Simulation summary

amorphous In2O3, In atom (bonded to 5 O; to 6 O without the defect; 2.47 Å from the defect) at an O vacancy holding one H (charge -1; as H on metal; the missing O was bonded to 3 In; nearest metals In at 2.1 Å, In at 2.4 Å, In at 2.5 Å, In at 3.2 Å and In at 3.6 Å) / LAK on r2SCAN geometries (remark: such values missed their lab check, which had only other elements; a learned potential made the glass; it may ionize in a larger cell; metals trap two of the electrons, and in HSE06 such forms are almost never as stable as charge +1; includes a lasting rearrangement of the glass; the sign means little, as η is near 1) / C_Q(¹¹⁵In) -231 MHz
amorphous In-Zn oxide (In:Zn = 1:1), In atom (bonded to 6 O at 2.11 to 2.34 Å), defect-free, quenched sample 4 / HSE06 on r2SCAN geometries (remark: such values missed their lab check, which had only other elements; a learned potential made the glass) / C_Q(¹¹⁵In) -117 MHz